Simulation summary

r2SCAN+U shifted to the HSE06 gap predicts that MgFe4(PO4)4 (Pm) has a refractive index at 589 nm in a direction 37° from the a axis of 1.84, a refractive index along the b axis at 589 nm of 1.87 and a refractive index (589 nm, 35° from c) of 1.88.
r2SCAN shifted to the HSE06 gap predicts that Y3PO3 (C2/m) has a refractive index at 589 nm in a direction 13° from the a axis of 2.49, a refractive index (589 nm, 42° from c) of 2.61 and a refractive index along the b axis at 589 nm of 3.20.
r2SCAN+U+rVV10 shifted to the HSE06 gap gives MnRb3Cl7 (P4/mbm) a refractive index at 589 nm (E ⊥ c) of 2.10 and a RI at 589 nm (along c) of 2.31.
r2SCAN+rVV10 shifted to the HSE06 gap predicts that In2Mg2Te5 (P-3m1) has a refractive index at 589 nm (E ⊥ c) of 3.18 and a RI at 589 nm (along c) of 3.96.